DFT results

ZnSiO3 (space group Pnma, #62) by PBEsol → formation energy -2.18 eV atom⁻¹; vs experiment: ZnSiO3 (phase not stated): formation enthalpy -1260 kJ/mol (298 K)
ordered Cd0.25Hg0.25Zn0.5S (space group P-42m, #111), neutral Hg-on-Zn antisite, 32-atom cell by DSH → calculated max. energy gap near EF 2.154 eV, calculated highest occupied to lowest unoccupied eigenvalue gap 2.154 eV
Ga6P5As (space group P31m, #157), Sn atom occupying a P lattice site (site 2 of 2), 1 in 15 by r2SCAN → unit-cell edge length a 6.728 angstrom, c-axis length 6.447 angstrom, average bond length at the dopant site (4 nearest neighbors) 2.549 angstrom, change in average atomic volume 2.033 %
Na2CuF4(010) surface (space group P21/c, #14), 13.8 Å film by LDA → ionization potential 5.36 eV
Pd2ZnSi2 (space group C2/m) by optB88-vdW → near-Fermi-level density of states (DOS, window half-width ≈ 0.4 eV) 0.311 states/eV per atom
RbKPtTe2(100) surface (space group Imm2, #44), 8.0 Å film by r2SCAN → calculated Eg 0.00 eV
Cd4HgS4Te (space group Imm2), (100) surface, 8.5 Å film by HSE06 → calculated minimum direct band gap 1.636 eV
ordered Cd0.5Zn0.5S0.625Te0.375 (space group P3m1, #156), neutral Zn-on-Te antisite (next to 3 Cd and 1 Zn), 48-atom cell by HSE06 → average outward displacement of the defect's nearest neighbors -0.172 angstrom, largest atomic shift in the host crystal 0.427 angstrom
HfIn2 (space group Cmmm), (010) surface, 13.5 Å film by r2SCAN+SOC (remark: doubtful: it includes the strain energy of another functional's geometry) → surface formation energy 1.19 J m-2
MnAs2F12, neutral F monovacancy (site 5 of 6) in a sheet, 45-atom cell by HISS → calculated max. energy gap near EF 3.521 eV, calculated highest occupied to lowest unoccupied eigenvalue gap 0.242 eV, net spin magnetization integrated over the cell 14 μ_B, max. atomic spin moment ms 4.443 μ_B
SrLa2Mg3Pd6Hg3 (space group F222, #22) by PBEsol → formation energy -0.59 eV atom⁻¹
tetragonal GeP(110) surface (space group I4mm, #107), 7.5 Å film by LDA → near-Fermi-level density of states (DOS, window half-width ≈ 0.2 eV) 0.416 states/eV per atom